wurtzite aluminium nitride, O on the N site (O_N), net spin 1 μB at charge 0 and 0 μB at charge -1 by DD-r2SCAN (remark: one charge is never the lowest (negative U); such values missed their lab check) => E_abs for electron photoemission to the conduction band from q = -1 (vertical) 2.58 eV, vertical emission energy for recombination of a valence band hole with the defect in charge state -1 4.06 eV